Relaxed structures from a DFT study of these cases:
- an O vacancy with 2 Al in place of 2 Hf beside it near the interface of amorphous HfO2 on amorphous InGaZnO4
- an O vacancy near the interface of amorphous HfO2 on amorphous InGaZnO4

They can include metastable forms and reference structures, such as a clean host or a free molecule. Learned potentials proposed many of the starting structures, and made any amorphous part.

A periodic cell (Al2Ga20Hf38In20O159Zn20, charge +3, net moment 1 μB), relaxed in HSE06:
259
Lattice="11 0 0 0 11 0 0 0 26.3517" pbc="T T T"
O 8.045 1.088 0.034
O 6.203 8.415 0.057
In 1.739 9.322 0.339
O 4.353 5.8 0.425
O 5.208 0.146 0.557
Ga 0.853 4.343 0.707
O 3.514 8.357 0.731
O 10.345 5.581 0.755
In 9.676 2.077 1.023
Zn 5.245 2.116 1.062
O 0.213 7.951 1.104
O 7.746 9.833 1.463
O 7.233 5.459 1.594
Zn 7.033 7.529 1.609
O 1.853 5.415 1.92
In 9.737 9.518 1.943
In 4.869 9.657 1.934
O 0.757 10.307 1.909
In 1.906 1.057 2.019
O 0.751 2.847 1.974
Zn 7.316 0.634 2.064
O 3.654 2.187 2.244
Ga 9.036 5.524 2.189
In 3.66 6.656 2.272
O 8.819 7.476 2.345
O 6.648 2.447 2.419
Ga 0.691 6.797 2.483
O 9.253 3.681 2.631
O 9.279 0.851 2.731
O 5.409 7.801 2.753
Zn 2.974 3.84 2.866
Zn 6.265 4.277 2.889
O 3.209 10.5 2.897
O 2.009 7.875 3.104
O 4.546 4.959 3.42
O 5.898 10.893 3.44
O 10.488 5.936 3.586
Ga 1.611 9.649 3.627
Zn 4.28 1 3.77
In 0.112 3.861 3.815
Zn 8.173 2.512 3.94
O 10.373 9.296 3.979
O 1.178 0.716 4.129
O 2.014 4.125 4.525
O 7.681 6.005 4.524
In 9.149 7.599 4.562
In 10.182 0.38 4.681
In 5.849 7.244 4.728
O 3.727 6.957 4.912
Ga 6.85 10.427 4.926
O 7.322 8.698 4.976
O 6.777 3.329 5.11
O 10.137 2.748 5.229
O 8.179 0.718 5.299
O 3.752 1.78 5.432
O 2.101 9.558 5.426
In 3.674 4.938 5.475
Ga 7.279 4.881 5.946
In 2.002 0.719 6.101
Zn 5.43 2.236 6.137
Ga 3.026 8.142 6.104
O 5.653 5.721 6.288
O 5.989 0.145 6.405
O 9.895 7.564 6.508
O 10.968 10.784 6.575
O 4.746 8.616 6.729
Zn 0.339 8.853 6.883
Ga 10.535 3.194 6.987
Ga 7.724 1.042 7.153
O 1.827 7.572 7.354
O 3.278 4.604 7.455
O 0.003 4.898 7.493
O 8.31 4.963 7.46
Ga 4.835 10.256 7.543
O 0.929 2.041 7.567
Ga 9.676 6.228 7.717
Zn 5.579 7.107 7.668
O 3.1 10.843 7.722
O 9.149 2.236 7.806
O 6.438 2.281 7.806
Zn 1.714 5.727 7.938
O 8.437 10.671 8.149
In 10.358 0.52 8.497
O 7.177 7.419 8.681
O 0.513 9.68 9.001
Zn 1.999 2.412 9.07
In 7.742 3.497 9.06
Ga 4.221 4.655 9.087
O 4.482 6.617 9.183
O 5.664 10.533 9.161
In 7.501 9.299 9.334
Ga 2.31 10.139 9.251
O 10.125 6.957 9.429
Zn 5.527 1.565 9.499
O 3.852 2.839 9.554
O 6.024 4.592 9.742
O 2.422 5.513 9.888
O 3.566 9.06 9.999
O 2.12 0.657 10.236
O 9.229 4.061 10.364
In 6.25 6.612 10.44
Ga 3.143 7.259 10.422
Ga 10.829 8.635 10.393
O 10.107 1.062 10.509
O 7.288 1.915 10.462
Ga 9.59 5.801 10.747
O 1.15 2.982 10.823
O 9.071 9.264 10.79
Ga 4.886 10.043 11.047
O 1.401 7.786 11.052
O 6.39 8.847 11.164
Ga 1.667 4.672 11.319
O 4.97 0.949 11.374
In 3.22 2.019 11.53
O 8.035 6.377 11.543
In 8.468 0.441 11.584
Zn 0.725 0.558 11.6
O 10.998 5.268 11.844
O 4.46 6.654 11.848
In 10.231 3.11 11.952
Zn 6.299 2.539 12.076
O 3.125 4.008 12.238
O 0.303 9.774 12.224
In 8.362 8.252 12.692
O 4.177 9.56 12.674
Ga 1.048 8.192 12.898
Ga 4.283 5.177 12.958
O 7.453 1.454 13.111
O 10.665 1.477 13.126
O 2.43 1.038 13.184
O 5.813 4.1 13.166
O 10.285 7.454 13.151
Zn 5.262 8.099 13.191
Zn 7.361 5.435 13.314
O 8.494 10.216 13.428
O 1.84 6.515 13.462
O 9.06 4.406 13.636
O 0.706 3.776 13.805
O 6.894 7.271 13.777
Zn 10.387 10.556 13.812
Hf 10.958 5.648 13.976
Zn 3.138 10.334 14.016
Hf 1.385 2.097 14.539
O 1.73 8.803 14.6
O 4.003 5.351 14.784
Hf 7.408 0.56 14.887
O 4.466 7.993 15
O 0.418 0.228 15.316
Hf 2.751 7.017 15.261
O 5.694 1.773 15.477
Hf 5.04 3.712 15.545
O 9.583 6.033 15.474
O 8.612 2.169 15.587
O 3.062 2.862 15.566
O 6.023 10.23 15.6
Hf 8.643 4.189 15.674
O 6.798 4.633 15.785
O 1.119 5.819 15.89
O 3.025 10.851 15.891
O 8.784 10.657 16.124
O 0.64 2.547 16.433
Hf 5.798 8.263 16.459
O 7.714 8.134 16.627
Hf 10.062 1.209 16.663
Hf 1.316 9.782 16.66
Hf 4.762 0.386 16.784
O 10.682 8.32 16.949
O 2.417 8.052 17.027
Hf 10.678 6.322 17.119
O 9.746 4.418 17.388
Hf 2.318 3.128 17.512
O 4.691 3.882 17.563
O 4.762 6.861 17.629
Hf 8.953 9.222 17.689
O 4.96 9.552 17.835
O 10.717 10.716 17.866
O 3.456 1.618 18.129
O 5.911 1.263 18.241
O 9.505 1.953 18.416
O 2.28 10.239 18.38
O 2.462 4.968 18.478
Al 4.274 5.405 18.589
Hf 3.428 8.46 18.776
O 8.061 10.691 18.795
O 1.192 2.418 19.038
O 8.654 7.19 19.011
Al 5.343 2.736 19.183
O 10.841 5.896 19.163
O 7.675 8.04 19.157
Hf 10.35 3.635 19.253
O 1.619 7.927 19.689
Hf 9.857 0.412 19.77
Hf 2.695 0.729 19.808
O 3.822 6.64 19.945
O 10.015 9.284 19.93
Hf 6.652 0.427 20.037
O 4.825 4.314 19.998
O 6.938 2.506 20.15
O 8.772 4.569 20.166
Hf 1.676 5.941 20.216
O 3.592 9.843 20.438
O 4.68 1.452 20.464
O 0.81 0.171 20.685
O 9.973 2.245 20.813
O 0.576 4.258 20.892
Hf 9.494 6.316 20.9
Hf 0.66 9.117 21.054
O 8.352 0.319 21.205
O 6.221 9.917 21.439
O 2.532 2.101 21.475
Hf 7.824 3.501 21.673
Hf 4.636 5.616 21.685
O 0.25 7.017 21.664
O 8.239 7.636 21.775
Hf 0.633 2.411 21.932
O 2.566 5.845 22.029
O 6.605 5.132 22.051
Hf 4.342 9.293 22.279
Hf 8.131 9.617 22.338
Hf 4.328 2.163 22.475
O 5.199 7.393 22.489
O 2.266 8.698 22.458
O 9.012 5.286 22.637
O 10.252 9.461 22.617
O 6.39 2.4 22.847
O 4.191 0.194 22.927
O 4.222 4.152 23.085
O 9 2.745 23.217
Hf 7.316 6.636 23.392
Hf 1.643 7.01 23.403
O 0.723 0.847 23.481
O 0.616 3.43 23.629
O 7.29 8.682 23.96
O 8.626 10.988 24.017
Hf 9.79 4.369 24.347
O 3.413 2.052 24.409
Hf 10.553 10.407 24.407
Hf 7.589 1.88 24.479
O 0.191 6.039 24.493
O 4.14 9.204 24.491
O 3.112 6.383 24.577
O 6.218 0.331 24.653
O 5.884 5.951 24.746
O 0.763 8.64 24.898
Hf 4.227 0.172 25.03
O 8.63 6.325 24.969
Hf 1.293 2.015 25.064
Hf 3.966 4.402 25.151
O 8.156 3.667 25.358
Hf 4.64 7.446 25.507
Hf 7.426 9.985 25.736
Hf 10.234 7.255 25.777
O 9.381 9.177 25.806
O 5.454 3.289 25.901
O 10.722 3.255 25.941
O 10.911 0.726 25.956
O 2.26 3.737 25.992
O 2.458 0.329 26.174
Zn 6.809 4.797 26.169

A periodic cell (Al2Ga20Hf38In20O159Zn20, charge +4), relaxed in HSE06:
259
Lattice="11 0 0 0 11 0 0 0 26.3517" pbc="T T T"
O 8.061 1.113 0.023
O 6.228 8.432 0.042
In 1.744 9.341 0.344
O 4.371 5.808 0.399
O 5.223 0.153 0.547
Ga 0.856 4.356 0.697
O 10.349 5.596 0.737
O 3.527 8.376 0.713
Zn 5.25 2.127 1.049
In 9.681 2.097 1.031
O 0.213 7.966 1.104
O 7.774 9.86 1.455
O 7.242 5.479 1.573
Zn 7.037 7.544 1.606
O 1.861 5.431 1.905
In 4.871 9.676 1.936
O 0.76 10.321 1.919
In 1.903 1.077 2.04
O 0.745 2.86 1.966
In 9.748 9.51 1.962
Zn 7.325 0.648 2.084
O 3.658 2.204 2.238
Ga 9.044 5.543 2.179
In 3.668 6.668 2.246
O 6.641 2.462 2.417
O 8.814 7.487 2.36
Ga 0.703 6.812 2.485
O 9.254 3.705 2.626
O 5.41 7.815 2.746
O 9.27 0.892 2.759
Zn 2.985 3.861 2.858
Zn 6.266 4.297 2.853
O 3.214 10.524 2.894
O 2.026 7.893 3.09
O 4.557 4.986 3.414
O 5.908 10.9 3.45
O 10.497 5.952 3.585
Ga 1.63 9.662 3.632
Zn 4.296 1.025 3.768
In 0.108 3.872 3.818
Zn 8.182 2.53 3.949
O 10.365 9.293 3.999
O 1.168 0.728 4.14
O 2.016 4.136 4.514
O 7.675 5.995 4.53
In 9.141 7.592 4.587
In 10.175 0.376 4.698
In 5.838 7.229 4.72
O 3.719 6.966 4.93
Ga 6.842 10.418 4.946
O 7.305 8.685 4.99
O 6.79 3.305 5.142
O 10.117 2.778 5.238
O 8.179 0.694 5.333
O 3.752 1.788 5.435
O 2.123 9.577 5.426
In 3.667 4.944 5.479
Ga 7.27 4.873 5.953
In 2.003 0.724 6.106
Ga 3.018 8.151 6.122
Zn 5.428 2.228 6.15
O 5.642 5.714 6.297
O 5.979 0.13 6.432
O 9.858 7.558 6.555
O 10.966 10.777 6.593
O 4.731 8.608 6.773
Zn 0.304 8.849 6.909
Ga 10.507 3.212 7
Ga 7.711 1.027 7.175
O 1.802 7.588 7.364
O 3.249 4.619 7.46
O 8.273 4.967 7.489
O 0.905 2.051 7.561
O 10.963 4.91 7.555
Ga 4.821 10.249 7.572
Zn 5.569 7.093 7.685
O 3.09 10.854 7.741
O 9.131 2.24 7.826
O 6.417 2.261 7.835
Ga 9.628 6.236 7.785
Zn 1.685 5.737 7.933
O 8.422 10.67 8.196
In 10.346 0.529 8.508
O 7.151 7.403 8.741
O 0.473 9.681 9.035
Zn 1.974 2.425 9.059
In 7.712 3.496 9.067
Ga 4.188 4.657 9.092
O 4.462 6.614 9.205
O 5.656 10.511 9.202
Ga 2.276 10.142 9.253
In 7.48 9.287 9.37
Zn 5.516 1.571 9.523
O 10.014 6.983 9.522
O 3.821 2.845 9.558
O 5.986 4.576 9.764
O 2.392 5.526 9.899
O 3.537 9.058 9.989
O 2.09 0.666 10.233
O 9.124 4.114 10.424
Ga 3.106 7.268 10.416
Ga 10.785 8.651 10.437
O 10.091 1.091 10.528
O 7.276 1.92 10.495
In 6.212 6.577 10.47
O 1.112 3.005 10.804
O 9.016 9.308 10.847
Ga 9.489 5.84 10.863
Ga 4.856 10.054 11.041
O 1.368 7.775 11.066
Ga 1.614 4.695 11.319
O 6.359 8.828 11.255
O 4.945 0.961 11.384
In 3.193 2.031 11.517
In 8.453 0.432 11.595
Zn 0.715 0.556 11.609
O 7.922 6.396 11.717
In 10.202 3.084 11.898
O 10.94 5.252 11.872
O 4.449 6.643 11.886
Zn 6.295 2.533 12.112
O 0.281 9.765 12.22
O 3.06 4.009 12.255
O 4.105 9.56 12.637
In 8.284 8.273 12.763
Ga 1.012 8.173 12.906
Ga 4.221 5.162 12.979
O 7.428 1.407 13.136
O 10.643 1.486 13.135
O 10.222 7.451 13.138
Zn 5.217 8.112 13.145
O 2.386 1.043 13.163
O 5.752 4.078 13.225
Zn 7.269 5.484 13.527
O 1.779 6.491 13.468
O 8.513 10.205 13.5
O 9.011 4.409 13.674
O 0.654 3.791 13.849
Zn 10.41 10.551 13.819
Hf 10.877 5.644 13.997
Zn 3.101 10.34 13.984
O 6.829 7.396 14.085
Hf 1.356 2.113 14.523
O 1.677 8.791 14.605
O 3.976 5.35 14.81
Hf 7.449 0.504 14.912
O 4.323 8.039 14.931
O 0.424 0.229 15.327
Hf 2.67 6.955 15.27
O 5.707 1.706 15.485
O 3.065 2.857 15.53
Hf 5.035 3.65 15.497
O 9.47 6.047 15.496
O 8.627 2.118 15.614
O 6.098 10.131 15.578
Hf 8.636 4.142 15.685
O 6.791 4.63 15.722
O 1.016 5.837 15.893
O 3.066 10.83 15.856
O 8.816 10.595 16.214
Hf 5.731 8.136 16.26
O 0.661 2.523 16.445
Hf 1.373 9.77 16.618
Hf 10.085 1.196 16.688
Hf 4.802 0.305 16.782
O 10.737 8.344 16.893
O 7.731 7.926 17.042
O 2.437 8.031 17.023
Hf 10.564 6.333 17.14
O 9.769 4.368 17.375
Hf 2.354 3.091 17.493
O 4.748 3.822 17.533
O 4.812 6.757 17.461
O 4.983 9.421 17.707
Hf 9.198 9.295 17.866
O 10.773 10.719 17.914
O 3.511 1.587 18.092
O 5.943 1.187 18.242
O 2.339 10.24 18.345
O 2.509 4.931 18.434
O 9.548 1.942 18.451
Al 4.316 5.372 18.521
O 7.655 7.697 18.453
O 8.899 7.065 18.713
Hf 3.449 8.47 18.757
O 8.109 10.67 18.86
O 1.255 2.359 19.031
Al 5.372 2.723 19.14
O 10.904 5.864 19.142
Hf 10.406 3.647 19.256
O 1.642 7.935 19.678
Hf 9.901 0.469 19.843
Hf 2.72 0.745 19.787
O 3.873 6.64 19.851
O 10.031 9.267 19.893
O 4.862 4.314 19.955
Hf 6.686 0.459 20.062
O 6.978 2.529 20.11
O 8.826 4.587 20.144
Hf 1.728 5.938 20.169
O 4.711 1.468 20.445
O 3.639 9.837 20.407
O 0.841 0.148 20.678
O 10.026 2.287 20.838
Hf 9.498 6.373 20.834
O 0.68 4.243 20.852
Hf 0.704 9.106 21.065
O 8.392 0.363 21.24
O 6.251 9.942 21.435
O 2.569 2.086 21.47
Hf 4.67 5.616 21.639
O 0.257 7.016 21.632
Hf 7.856 3.525 21.652
O 8.201 7.669 21.66
Hf 0.693 2.449 21.955
O 6.632 5.139 22.021
O 2.611 5.887 21.982
Hf 4.372 9.302 22.263
Hf 8.148 9.632 22.335
O 5.225 7.403 22.425
O 2.276 8.713 22.439
Hf 4.362 2.171 22.468
O 9.045 5.335 22.591
O 10.265 9.468 22.589
O 6.425 2.405 22.811
O 4.215 0.201 22.913
O 4.245 4.166 23.054
O 9.023 2.784 23.205
Hf 7.34 6.65 23.356
Hf 1.668 7.008 23.388
O 0.742 0.869 23.479
O 0.658 3.467 23.632
O 7.323 8.683 23.932
O 8.649 0.003 24.012
Hf 9.802 4.4 24.333
O 3.439 2.069 24.398
Hf 10.573 10.42 24.402
Hf 7.613 1.9 24.467
O 0.22 6.055 24.48
O 4.172 9.206 24.463
O 6.238 0.35 24.643
O 3.138 6.39 24.55
O 5.917 5.982 24.711
O 8.663 6.338 24.928
O 0.784 8.653 24.887
Hf 4.245 0.176 25.018
Hf 1.31 2.02 25.075
Hf 3.971 4.404 25.13
O 8.163 3.695 25.334
Hf 4.666 7.458 25.498
Hf 7.45 10.009 25.736
Hf 10.255 7.273 25.762
O 9.393 9.183 25.781
O 5.465 3.307 25.887
O 10.726 3.264 25.925
O 10.925 0.726 25.951
O 2.273 3.746 25.99
Zn 6.815 4.818 26.149
O 2.472 0.341 26.157
